Computed values

r2SCAN+SOC predicts that holes in Li5SbO5 (C2/m) has a S (900 K, doping 1e+18 cm⁻³) of 866 μV K⁻¹, a S (900 K, doping 1e+19 cm⁻³) of 668 μV K⁻¹, a S (900 K, doping 1e+20 cm⁻³) of 470 μV K⁻¹ and a S (900 K, doping 1e+21 cm⁻³) of 273 μV K⁻¹.